First-principles data

Crystal & Symmetry & System & Functional & Remark & Semilocal EA [eV] & Semilocal ionization energy [eV] \\
\hline
HgGeS & P2$_1$/m & (001) facet & r²SCAN+rVV10 & the crystal distorts in a learned potential & 4.42 & 4.89 \\